Calculated properties

Task: estimate the r2SCAN on HSE06 geometries result for Li on Ga's site next to interstitial H in wurtzite GaN [P63mc] (charge +1, spin 1, about Cs symmetry, nucleus: N with 3 Ga at 1.95 to 1.99 Å and 1 Li at 2.05 Å, with the most spin, mean of 2 alike) (remark: in a test radical the isotropic part was over 25% off the all-electron value).
Answer: isotropic ¹⁴N hyperfine coupling a 18.4 MHz and axial ¹⁴N hyperfine coupling b (A∥ = a + 2b) 13.5 MHz

Q: What does HSE give for a nearest-neighbor Si_B–C_N pair in boron nitride [F-43m] (charge +1, spin 1/2, about C3v symmetry, nucleus: N with 4 B at 1.56 to 1.58 Å, 2.43 Å from the atom with the most spin, mean of 3 alike) (remark: probably depends on the cell's size)?
A: The isotropic ¹⁴N hyperfine coupling a is 4.82 MHz, the axial ¹⁴N hyperfine coupling b (A∥ = a + 2b) is 4.51 MHz, the quadrupole coupling eQVzz/h of ¹⁴N is 0.59 MHz, the field-gradient asymmetry η is 0.05, the net spin on the atom (in its Voronoi cell) is 0.071 electrons and the net s spin on the atom (in its PAW sphere) is 0.003 electrons.

Q: What does HSE give for Cd on Si's site in beta-Si3N4 [P63/m] (charge 0, spin 1, about Cs symmetry, nucleus: N with 3 Si at 1.74 to 1.77 Å, 2.86 Å from the atom with the most spin, mean of 2 alike)?
A: The isotropic ¹⁴N hyperfine coupling a is 2.15 MHz, the axial ¹⁴N hyperfine coupling b (A∥ = a + 2b) is 1.88 MHz, the quadrupole coupling eQVzz/h of ¹⁴N is -1.69 MHz, the field-gradient asymmetry η is 0.03, the net spin on the atom (in its Voronoi cell) is 0.063 electrons and the net s spin on the atom (in its PAW sphere) is 0.002 electrons.

Q: What does r2SCAN on HSE06 geometries give for a nearest-neighbor Li_Al–Li_Al pair in 2H-aluminum nitride (charge -1, spin 1/2, about C1 symmetry, nucleus: N with 1 N at 1.40 Å, 1 Li at 1.95 Å and 2 Al at 1.95 Å, with the most spin) (remark: the ground state is unsure; in a test radical the isotropic part was over 25% off the all-electron value)?
A: The isotropic ¹⁴N hyperfine coupling a is 29.7 MHz and the axial ¹⁴N hyperfine coupling b (A∥ = a + 2b) is 23.4 MHz.

Q: What does HSE give for a nearest-neighbor N_O–Al_La pair in hexagonal lanthanum oxide [P-3m1] (charge 0, spin 1/2, on the O site with 6 La at a mean 2.73 Å, about Cs symmetry, nucleus: N with 5 La at 2.43 to 2.75 Å, part of the defect and with the most spin) (remark: this charge is never the stable one)?
A: The isotropic ¹⁴N hyperfine coupling a is 16.6 MHz, the axial ¹⁴N hyperfine coupling b (A∥ = a + 2b) is 36.8 MHz, the quadrupole coupling eQVzz/h of ¹⁴N is 5.75 MHz, the field-gradient asymmetry η is 0.02, the net spin on the atom (in its Voronoi cell) is 0.884 electrons and the net s spin on the atom (in its PAW sphere) is 0.017 electrons.

Q: What does PBEsol on HSE06 geometries give for a Co_Si center in disilicon dinitride oxide [Cmc2_1] (charge 0, spin 5/2, about C1 symmetry, nucleus: N with 2 Si at 1.71 to 1.72 Å and 1 Co at 1.84 Å, 1.84 Å from the atom with the most spin)?
A: The isotropic ¹⁴N hyperfine coupling a is 8.11 MHz, the axial ¹⁴N hyperfine coupling b (A∥ = a + 2b) is -1.97 MHz and the net spin on the atom (in its Voronoi cell) is 0.431 electrons.

Q: What does DD-PBE0 on HSE06 geometries give for Ag on Zn's site next to N on O's site in wurtzite ZnO [P63mc] (charge +2, spin 1, about Cs symmetry, nucleus: N with 1 O at 1.26 Å, 1 Zn at 2.05 Å and 1 Ag at 2.13 Å, part of the defect and with the most spin)?
A: The isotropic ¹⁴N hyperfine coupling a is 19.2 MHz, the axial ¹⁴N hyperfine coupling b (A∥ = a + 2b) is -16.5 MHz, the quadrupole coupling eQVzz/h of ¹⁴N is 2.03 MHz and the net spin on the atom (in its Voronoi cell) is 1.123 electrons.

Q: What does HSE give for N on O's site next to N on O's site in InGaZnO4 [P2/m] (Ga and Zn ordered in rows, charge -1, spin 1/2, on the O site with 2 Ga and 2 Zn at a mean 2.03 Å and the O site with 2 Ga and 2 Zn at a mean 2.03 Å, about C1 symmetry, nucleus: N with 2 Ga at 1.86 to 1.87 Å and 2 Zn at 1.94 to 2.07 Å, part of the defect, 3.32 Å from the atom with the most spin)?
A: The isotropic ¹⁴N hyperfine coupling a is -0.37 MHz, the axial ¹⁴N hyperfine coupling b (A∥ = a + 2b) is 0.27 MHz, the quadrupole coupling eQVzz/h of ¹⁴N is -1.68 MHz, the field-gradient asymmetry η is 0.50, the net spin on the atom (in its Voronoi cell) is 0.003 electrons and the net p spin on the atom (in its PAW sphere) is 0.002 electrons.